Y3BiO6(12-32) slab (R-3); r²SCAN (remark: perhaps lowered by a distortion); surface energy σ 0.96 J/m^2
MgSi(BO3)2 (R-3); r²SCAN; atomic volume 8.2 Å^3/atom
Y3C (P-3m1); rev-vdW-DF2; ρ_calc 4.64 g/cm^3; E_hull (compound itself excluded from the hull) 32 meV atom⁻¹; total DOS at the Fermi energy 1.09 per eV per atom
In2AlN3 (Cmc21); G0W0 with spin-orbit coupling; calculated bandgap energy 2.20 eV
Ag2AlBO4 (I-4); HSE06; atomic volume 10.9 Å^3/atom
cadmium orthovanadate (Cd3V2O8) (Pmc21), (010) face; r²SCAN (remark: perhaps lowered by a distortion); surface energy σ 0.70 J/m^2
Ag3MgF6 (P21/c); HSE06 (remark: the magnetic order is undecided); magnetic moment per atom 0.10 μB/atom
Zr2Pd2Au (Cmcm); r²SCAN; elongation of the Wulff shape 1.08; particle flatness (Wulff model) 1; Wulff area fraction of the main facet family 22 %; mean specific surface energy of the Wulff polyhedron 1.688 J/m^2; formation energy E_f of 5 nm NPs -0.467 eV/atom; equilibrium morphology sphericity 0.94
KNaPrNbO5 (P4/nmm), Pr on K's site; the study of a defect in HSE06 (on r2SCAN's structures) (remark: 4f levels left out); EA − E_VBM of the defect (HSE06) 4.72 eV
orthorhombic zinc monoantimonide(100) slab (Pbca); r2SCAN+rVV10; surface energy σ 0.59 J/m^2
Cu2GaAlSeS3 (P1); derived from a search for surface states (r2SCAN) (remark: may differ on a face or cut of like energy); fraction of the bulk semilocal band gap retained at the surface 100 %
Sc3Mo2Si3(0001) slab (P63/mcm); r²SCAN; work function 3.45 eV